Calculated properties

r2SCAN meta-GGA gives an O atom (bonded to 3 In; to 4 In without the defect; 3.60 Å from the defect) at an O vacancy holding one H (charge -1; as H on metal; the missing O was bonded to 2 In and 1 Zn; nearest metals In at 1.6 Å, In at 1.8 Å, Zn at 2.2 Å, Zn at 2.6 Å and In at 3.4 Å) in underdense amorphous InGaZnO4 of density 5.24 g/cm³ (remark: not checked against measurements; a learned potential made the glass; metals trap two of the electrons, and in HSE06 such forms are almost never as stable as charge +1; without the cell's charged background, about 0.2 eV higher per unit of positive charge; with the core hole its sign may differ) an initial-state oxygen 1s core-electron binding energy minus its mean value in the film without defects of -0.61 eV and a change in the atom's initial-state O 1s binding energy on introducing the defect of -0.34 eV.